DFT-HSE06 gives the tungsten platinum cobalt silicide W2PtCo2Si4 (P3m1) an electronic density of states near the Fermi level (within about 0.2 eV) of 0.277 states/eV per atom.

DFT-PBEsol predicts that alpha-Ti (P63/mmc) (+1% biaxial strain in the (11-20) plane) has an electronic density of states near the Fermi level (within about 0.2 eV) of 1.160 states/eV per atom, a Fermi-surface average of v_F of 2.525 10⁵ m/s, an energy relative to the unstrained structure of 1.616 meV/atom and an average in-plane stress (σ_xx + σ_yy)/2 (tensile > 0) of 1.897 GPa.

DFT-HSE06 gives rock salt TaC an electronic density of states near the Fermi level (within about 0.2 eV) of 0.257 states/eV per atom, a Fermi-surface average of v_F of 11.69 10⁵ m/s, an arithmetic mean of the Voigt and Reuss shear moduli of 245.1 GPa, a VRH Young's modulus of 597.2 GPa, an elastic stiffness constant C11 of 788.4 GPa and an elastic stiffness constant C12 of 135.8 GPa. As measured, it has a shear modulus of 220 GPa (B1, 300 K), a Young's modulus of 538 GPa (polycrystal, 298 K, C/Ta 0.994, adjusted to zero porosity), a C11 of 550 GPa (B1, single crystal, neutron data) and a C12 of 150 GPa (B1, single crystal, neutron data).

DFT-PBEsol predicts that Ag4Au5Zn (P2/m) (+0.5% uniaxial strain along [100]) has an electronic density of states near the Fermi level (within about 0.2 eV) of 0.282 states/eV per atom, an energy relative to the unstrained structure of 0.141 meV/atom and an applied uniaxial stress (σ > 0 for tension) of 0.591 GPa.

LAK predicts that intermetallic TaRh (Pm-3m) has an electronic density of states near the Fermi level (within about 0.2 eV) of 1.356 states/eV per atom and a Fermi-surface average of v_F of 4.400 10⁵ m/s.

DFT-HSE06 predicts that the tungsten palladium selenide WPd2Se6 (C2/m) has an electronic density of states near the Fermi level (within about 0.2 eV) of 0.448 states/eV per atom.

WC gives AlB2-type MnB2 (remark: not the ground state) an electronic density of states near the Fermi level (within about 0.2 eV) of 0.405 states/eV per atom, a Fermi-surface average of v_F of 3.981 10⁵ m/s, a spin polarisation of the electronic states near the Fermi level of 6.46 % and a largest on-site spin moment of 1.997 μ_B. When it is measured, the ordered moment is 2.6 μB (for Mn, 77 K).

DFT-PBEsol predicts that intermetallic Cu2InSn (Pmmn) (starting from the Pmmn structure) has an electronic density of states near the Fermi level (within about 0.2 eV) of 0.341 states/eV per atom, an arithmetic mean of the Voigt and Reuss shear moduli of 34.22 GPa, a VRH Young's modulus of 91.28 GPa, a Voigt-Reuss-Hill Poisson ratio ν_VRH of 0.334, a polycrystalline longitudinal sound velocity of 4.078 km s⁻¹ and a transverse sound velocity v_t of the polycrystalline aggregate of 2.037 km s⁻¹.

DFT (LDA) gives intermetallic IrSn2 (Fm-3m) (+0.75% equibiaxial strain in (110)) an electronic density of states near the Fermi level (within about 0.2 eV) of 0.434 states/eV per atom, a Fermi-surface average of v_F of 7.520 10⁵ m/s, an energy relative to the unstrained structure of 1.131 meV/atom and an average in-plane stress (σ_xx + σ_yy)/2 (tensile > 0) of 1.171 GPa.

DFT-PBEsol gives the manganese iron zirconium germanide MnFeZrGe2 (I-4m2) an electronic density of states near the Fermi level (within about 0.2 eV) of 0.653 states/eV per atom, a spin polarisation of the electronic states near the Fermi level of -30.38 % and a largest on-site spin moment of 2.254 μ_B.

WC predicts that intermetallic Ni2Cu2InSn (P-6m2) has an electronic density of states near the Fermi level (within about 0.2 eV) of 0.348 states/eV per atom.

TM predicts that intermetallic BaNiSn3 (I4mm) has an electronic density of states near the Fermi level (within about 0.2 eV) of 0.381 states/eV per atom.